First-principles data

## Si(100) 2×1 with both atoms of every dimer bearing one H, and F in place of 6.8 H per nm², reaction H(surface) + 1/2 F2(g) → F(surface) + 1/2 H2(g), 1.18 nm² slab cell
r2SCAN+rVV10 results
remark: this method missed its lab check on metals
mean energy of reaction for building up this coverage from zero: -3.79 eV

## aluminum (111) surface, bare before adsorption, with 3.6 × 10¹⁴ Br atoms/cm² adsorbed, reaction HBr(g) → Br(surface) + 1/2 H2(g), 0.83 nm² slab cell
RPBE//r2SCAN+rVV10 results
remark: r2SCAN+rVV10 missed its lab check
mean energy of reaction for building up this coverage from zero: -0.94 eV

## clean AlN(10-10) surface after uptake of 6.5 Cl atoms/nm², reaction Cl(g) → Cl(surface), 0.93 nm² slab cell
RPBE//r2SCAN+rVV10 results
remark: not checked against measurements; a rebuilt layer, which a real surface needn't reach
mean energy of reaction for building up this coverage from zero: -3.18 eV

## rearranged form of amorphous SiO2 with free OH, after adsorbing 2.8 HCl per nm², reaction HCl(g) → HCl(surface, split or whole), 1.45 nm² cell
rev-vdW-DF2//r2SCAN+rVV10 results
remark: not checked against measurements; a rebuilt layer, which a real surface needn't reach; its edge-sharing tetrahedra may be unusually reactive; one patch of a glass that a learned potential made
mean energy of reaction for building up this coverage from zero: -0.99 eV
mean energy of reaction for raising the coverage from 1.4 per nm² to this value: -0.69 eV

## initially bare amorphous HfO2, after adsorbing 0.8 HBr per nm², reaction HBr(g) → HBr(surface, split or whole), 1.20 nm² cell
rev-vdW-DF2//r2SCAN+rVV10 results
remark: not checked against measurements; one patch of a glass that a learned potential made
mean energy of reaction for building up this coverage from zero: -2.44 eV

## initially bare rutile TiO2(110), after adsorbing 5.2 HF per nm², reaction HF(g) → HF(surface, split or whole), 1.15 nm² cell
rev-vdW-DF2//r2SCAN+rVV10 results
remark: not checked against measurements; a rebuilt layer, which a real surface needn't reach; sensitive to the slab's thickness
mean energy of reaction for building up this coverage from zero: -1.32 eV
mean energy of reaction for raising the coverage from 3.5 per nm² to this value: -1.15 eV

## initially bare β-Si3N4(10-10), after adsorbing 9.1 Cl per nm², reaction 1/2 Cl2(g) → Cl(surface), 1.32 nm² cell
RPBE//r2SCAN+rVV10 results
remark: not checked against measurements; a rebuilt layer, which a real surface needn't reach
mean energy of reaction for building up this coverage from zero: -1.15 eV
mean energy of reaction for raising the coverage from 6.0 per nm² to this value: 0.21 eV

## initially bare Si0.5Ge0.5(100), with buckled dimers (p(2×2)), after adsorbing 6.5 HCl per nm², reaction HCl(g) → HCl(surface, split or whole), 1.23 nm² slab cell
RPBE//r2SCAN+rVV10 results
remark: r2SCAN+rVV10 missed its lab check on metals; a rebuilt layer, which a real surface needn't reach; one random arrangement of the alloy
mean energy of reaction for building up this coverage from zero: -1.17 eV
mean energy of reaction for raising the coverage from 4.9 per nm² to this value: -0.54 eV

## copper (110) surface, bare before adsorption, with 5.6 × 10¹⁴ F atoms/cm² adsorbed, reaction HF(g) → F(surface) + 1/2 H2(g), 0.72 nm² slab cell
RPBE//r2SCAN+rVV10 results
remark: r2SCAN+rVV10 missed its lab check
mean energy of reaction for building up this coverage from zero: -0.13 eV

## initially clean amorphous Al<sub>2</sub>O<sub>3</sub> with 9.9 O atoms per nm² each replaced by 2 F, reaction O(surface) + F2(g) → 2 F(surface) + 1/2 O2(g), 1.11 nm² slab cell
HSE06//r2SCAN+rVV10 results
remark: not checked against measurements; a rebuilt layer, which a real surface needn't reach; one patch of a glass that a learned potential made; the slab may be too thin
mean energy of reaction for building up this coverage from zero: -4.82 eV

## F-covered Ge(100) at 3.1 F atoms/nm², starting from the clean p(2×2) buckled-dimer surface, reaction HF(g) → F(surface) + 1/2 H2(g), 1.28 nm² slab cell
RPBE//r2SCAN+rVV10 results
remark: r2SCAN+rVV10 missed its lab check on metals
mean energy of reaction for building up this coverage from zero: -0.64 eV

## hydroxylated wz-ZnO(0001) with a bridging OH density of 5.6 nm⁻², after 5.5 nm⁻² of the OH were replaced by F, reaction OH(surface) + 1/2 F2(g) → F(surface) + 1/2 O2(g) + 1/2 H2(g), 1.08 nm² slab cell
HSE06//r2SCAN+rVV10 results
remark: not checked against measurements; the polar slab has an unscreened field
mean energy of reaction for building up this coverage from zero: -0.69 eV